Calculated properties

RbHgF (space group P4/nmm)
functional: PBEsol+D3
remark: doubtful: it relaxed to a cell whose proportions differ from the given one's by over 8%
directionally averaged hole effective mass (harmonic mean): 0.665 m_0
Hill shear modulus: 17.75 GPa
E_VRH: 46.19 GPa
second-order elastic constant C11: 61.01 GPa
second-order elastic constant C12: 39.31 GPa

In6P3AsSb2 (space group P3m1)
functional: r2SCAN
lowest Γ-point phonon frequency excluding acoustic modes (imaginary reported as negative): 25.86 cm^-1
mean phonon thermal conductivity κph at a temperature of 300 K: 10.83 W m⁻¹ K⁻¹
lattice thermal conductivity perpendicular to the c axis at room temperature: 12.52 W m⁻¹ K⁻¹
direction-averaged lattice contribution to the thermal conductivity at room temperature with every element isotopically pure: 10.87 W m⁻¹ K⁻¹